{"formula": "NH2/NH-terminated β-Si3N4(0001) (6.0 NH2/nm², 6.0 NH/nm²)", "case": "etch step (*N)2(*NH)Ge(NH2) + HF(g) + H2O(g) → (*N)2(*NH)GeF + H2O(g) + NH3(g) (HF replacing NH2, with H2O as the proton's relay; Ge in place of the reacting Si atom), lateral cell size: 1.50 nm²", "xc": "r²SCAN+rVV10", "highest occupied level of the slab (before the step, relative to vacuum) [eV]": -4.27, "lowest unoccupied level of the slab (before the step, relative to vacuum) [eV]": -0.57, "highest occupied level of the slab (after the step, with any gaseous product gone, relative to vacuum) [eV]": -4.49, "lowest unoccupied level of the slab (after the step, with any gaseous product gone, relative to vacuum) [eV]": -0.60}
{"formula": "amorphous In-Ga-Zn oxide (In:Ga:Zn = 1:1:2)", "case": "Zn atom (neighbours O at 1.90, 1.96 and 2.00 Å; nearest metal Zn at 2.56 Å; 1.77 Å from the defect) with the most spin in its sphere at an O vacancy (charge +1; the missing O was bonded to 1 In, 1 Ga and 2 Zn; nearest metals Zn at 1.8 Å, Zn at 2.1 Å, In at 2.1 Å, Ga at 2.4 Å and Zn at 3.5 Å)", "xc": "LAK on r²SCAN geometries", "remark": "not checked against measurements; a learned potential made the glass; it may ionize in a larger cell; the isotropic part lacks core polarization; this form is never the stable one in HSE06", "isotropic ⁶⁷Zn hyperfine coupling [MHz]": 206, "principal ⁶⁷Zn hyperfine value (smallest in size) [MHz]": 193, "principal ⁶⁷Zn hyperfine value (middle in size) [MHz]": 199, "principal ⁶⁷Zn hyperfine value (largest in size) [MHz]": 227}
{"formula": "gas-phase dissociation Mo(iPrCp)H⁻ → Mo(iPrCp) + H⁻", "xc": "ωB97M-V//ωB97X-D3(BJ)", "remark": "not checked against measurements; a ground state's spin is unsure", "dissociation energy at 0 K [eV]": 3.26}
{"formula": "Au_4 on clean GaN(10-10)", "case": "lowest-energy geometry found, no chemical reaction with the support", "xc": "DFT (PBEsol)", "remark": "the same calculation in r2SCAN+rVV10 missed its lab check; a larger cell may hold a lower, longer shape", "binding energy per atom against isolated adatoms (positive if bound) [eV]": 0.86, "energy to detach one atom as an isolated adatom [eV]": 1.38, "energy per atom relative to the bulk metal [eV]": 0.76, "binding energy per atom against free atoms (positive if bound) [eV]": 2.97, "energy to split into adsorbed clusters of 2 and 2 atoms [eV]": 0.60}
{"formula": "amorphous Ga2O3", "case": "O atom (bonded to 3 Ga; to 4 Ga without the defect; 3.39 Å from the defect) at interstitial H (charge +1; as a hydroxyl; nearest metals Ga at 2.4 Å, Ga at 2.4 Å, Ga at 2.7 Å, Ga at 2.7 Å and Ga at 2.7 Å)", "xc": "LAK on r²SCAN geometries", "remark": "such values missed their lab check; a learned potential made the glass", "quadrupole coupling C_Q of ¹⁷O [MHz]": -4.77}
{"formula": "aqueous cleavage of the Sn-O bond of Sn(OH)3-OZn(OH)(H2O)2 (a cluster model of an oxide of In, Ga, Zn or Sn, such as IGZO or ITO) by HF2⁻", "case": "plus 3 explicit H2O, etchant conc. 1 M, route beginning with attachment of the incoming group to the metal", "xc": "PBE0-D3(BJ)/SMD//B3LYP-D4", "remark": "this method missed its lab check; the metal has fewer neighbors than in many solids, so may react far more easily than its film; the metal may hold too few waters; ωB97M-V's barriers on metals are below measured ones; forms with a further bridge, which can be much lower, were left out", "Gibbs energy barrier at 25 °C (largest rise from the reactants or any minimum reached first, even off the path) [kJ/mol]": 60.3, "log10 of the Eyring rate per bond in s⁻¹ (25 °C, 1 mol/L of etchant)": 2.2}
{"formula": "H_i in a melt-quenched a-InGaZnO4 model, dT/dt = -3 K/ps during the quench", "case": "model 3 (168 atoms/cell), Fermi level at EC, reservoir ½H2", "xc": "HSE06 (relaxed in HSE06)", "remark": "a learned potential made the glass; not checked against measurements", "formation energy at the most stable site (charge +1) [eV]": -0.81, "formation energy at the most stable site (charge -1, counting only the hydride at -1) [eV]": 0.93, "formation energy at the most stable site (charge -1, as a hydroxyl beside two trapped electrons) [eV]": 0.24}
{"formula": "gaseous TaCl3(NMe2)", "case": "name: trichloro(dimethylamido)tantalum", "xc": "binary-encounter-Bethe (BEB) theory on Hartree-Fock orbitals with an ωB97M-V threshold", "remark": "not checked against measurements; Hartree-Fock's electronic state may differ from DFT's", "total electron-impact ionization cross section at 8 eV [Å²]": 0.132, "total electron-impact ionization cross section at 10 eV [Å²]": 0.390, "total electron-impact ionization cross section at 12 eV [Å²]": 0.753, "total electron-impact ionization cross section at 15 eV [Å²]": 2.49, "total electron-impact ionization cross section at 20 eV [Å²]": 7.25, "total electron-impact ionization cross section at 30 eV [Å²]": 13.9}
{"formula": "Yb-doped antipolar orthorhombic Pbca Hf0.5Zr0.5O2 with 6.25% Yb on the cation sites and 1.56% charge-compensating O vacancies on the O sites", "case": "zero stress, one Hf15Zr15Yb2O63 special quasirandom structure (SQS)", "xc": "HSE06 on r²SCAN+rVV10 geometries", "remark": "not checked against measurements", "energy relative to the polar Pca21 phase [meV per formula unit]": -7.2}
{"formula": "reactant adduct in the vapor-phase ligand-exchange step Al(CH3)2Cl + AlI3 → Al(CH3)2I + AlClI2", "case": "calculated as a singlet", "xc": "ωB97X-D3(BJ)", "Al-Cl distance (bond that the reaction breaks) [Å]": 2.11, "Al-Cl Mayer bond order (bond that the reaction breaks)": 1.19, "Al-I distance (bond that the reaction breaks) [Å]": 2.59, "Al-I Mayer bond order (bond that the reaction breaks)": 0.75, "Al-I distance (bond that the reaction forms) [Å]": 2.62, "Al-I Mayer bond order (bond that the reaction forms)": 0.65}
{"formula": "zinc-blende Si0.5Ge0.5", "case": "complex of interstitial oxygen and interstitial hydrogen, an ordered alloy, charge 0, spin 1/2, about Cs symmetry, nucleus: Si with 4 Ge at 2.40 Å, 5.98 Å from the atom with the most spin", "xc": "DD-PBE0 on HSE06 geometries", "remark": "this charge is never the stable one", "net spin on the atom (in its Voronoi cell) [electrons]": 0.026}
{"formula": "gaseous Se(OH)2", "xc": "PBE0-D3(BJ)", "dipole moment [D]": 0.08, "HOMO energy [eV]": -6.60, "calculated HOMO-LUMO gap [eV]": 5.63, "zero-point energy [kJ/mol]": 74.8, "standard entropy at 298 K [J/(mol K)]": 284, "harmonic wavenumber of the strongest infrared band [cm-1]": 466}